BaCd2O3 (P-3m1) / WC / mean electron effective mass 0.22 electron masses
Y2CF2 (P-3m1) / PET-MAD-S 1.6 (machine-learned potential) / volume 14.8 Å³ per atom
Lu5In (P4/mmm) / DFT-PBEsol / elastic constant C33 79.20 GPa / elastic constant C44 50.74 GPa / Poisson's ratio (Hill average) 0.235 / longitudinal speed of sound in a polycrystal 3.075 km/s / transverse speed of sound in a polycrystal 1.809 km/s / elastic Debye temperature 200.8 K
LaIn2AuO6 (P-1) / DFT-r2SCAN / volume 13.8 Å³ per atom
ullmannite-type IrBiTe / SOGGA11 / formation energy -0.43 eV per atom
Y2RhAuAl4 (Amm2) / MS2 / density of states within about 0.2 eV of the Fermi level 0.409 states/eV per atom
2H-CuAlO2 (P63/mmc) / DFT-r2SCAN / mean lattice thermal conductivity at 300 K 64.69 W/(m K) / lattice thermal conductivity across the c axis at 300 K 57.04 W/(m K) / lattice thermal conductivity along the c axis at 300 K 79.99 W/(m K) / mean lattice thermal conductivity at 300 K with a single isotope of each element 65.67 W/(m K) [lab value: CuAlO2 (delafossite, R-3m): thermal conductivity 3.5 W/(m K) (298 K, bulk material), thermal conductivity 3.5 W/(m K) (298 K)]
In3BN2As2 (Cm) / DFT-r2SCAN / volume 18.1 Å³ per atom
In2Ga3P4Sb (R3m), (0001)-plane biaxial strain: -0.8% / DFT-r2SCAN / lowest optical phonon at the zone centre (negative if imaginary) 39.45 cm⁻¹
TaMo6 (R-3m), (0001)-plane biaxial strain: -2% / EAM (force field) / volume 15.6 Å³ per atom
wurtzite SiGe, at 2 GPa / DFT-HSE06 / volume 20.9 Å³ per atom
ZnAl2SnSb4 (I-42m) / DFT-PBEsol / hole mass (harmonic mean over directions) 0.085 m_e / shear modulus (Hill average) 26.68 GPa / Young's modulus (Hill average) 68.03 GPa / elastic constant C11 74.88 GPa / elastic constant C12 38.95 GPa
Ba3SeO6 (R-3) / DFT-PBEsol / elastic constant C44 41.41 GPa / Poisson's ratio (Hill average) 0.390 / longitudinal speed of sound in a polycrystal 4.714 km/s / transverse speed of sound in a polycrystal 2.005 km/s / elastic Debye temperature 270.4 K
Hf2S3Se (Pm), (100)-plane biaxial strain: -2.25% / rVV10 (remark: without LO-TO splitting) / highest zone-center phonon frequency 321 cm⁻¹
HfZrN2 (R-3m) / DFT-r2SCAN / resistivity at 300 K 18.8 μΩ cm
SrPd4In (F-43m) / rev-vdW-DF2 / formation energy -0.51 eV per atom
Rb2KTeH (P4/mmm), +2% uniaxial strain along [100] / SG4 / volume 33.5 Å³ per atom
NiSn (P21/m), on the lattice of CuSn / BEEF-vdW / density of states within about 0.2 eV of the Fermi level 0.705 states/eV per atom / mean Fermi velocity 4.843 10⁵ m/s
HfPtZn2 (Fm-3m) / optB86b-vdW / volume 15.4 Å³ per atom
AgMg2AlO4 (I-42m) / PET-OMat-S (machine-learned potential) (remark: without LO-TO splitting) / highest zone-center phonon frequency 708 cm⁻¹
Cd3ZnS3Te (Pm) / DFT-PBEsol / mean electron effective mass 0.11 electron masses
ZnCd3STe3 (Cm) / DFT-HSE06 / bulk modulus 46 GPa
Mg2ZnTe3 (Cc) / DFT-PBEsol / lowest optical phonon at the zone centre (negative if imaginary) 37.69 cm⁻¹
Mg3Sb2O8 (R-3m) / r2SCAN+rVV10 / formation energy -2.15 eV per atom